When LaCuAl3 (C2/m) is calculated with r2SCAN, the atomic volume is 19.7 Å^3/atom.
When Ni₅Cu₈Te₂ (Amm2) is calculated with r2SCAN, the atomic volume is 13.1 Å^3/atom.
When BaMgGeO₄ (P6₃) is calculated with r2SCAN, the atomic volume is 15.9 Å^3/atom.
When MgPt₃TlSb (P6₃/mmc) is calculated with r2SCAN+rVV10, the atomic volume is 20.3 Å^3/atom.
We ran r2SCAN+rVV10 on Ge3Nb8SiTe16 (P-1) and found that its atomic volume is 26.5 Å^3/atom.
We ran r2SCAN+U on Sr₃LaMnCrO₈ (Amm2) and found that its atomic volume is 13.1 Å^3/atom.
We ran r2SCAN on Y3Hf3TiN8 (R-3m) and found that its atomic volume is 13.1 Å^3/atom.
When ZrVB₄ (Pbam) is calculated with r2SCAN, the atomic volume is 9.3 Å^3/atom.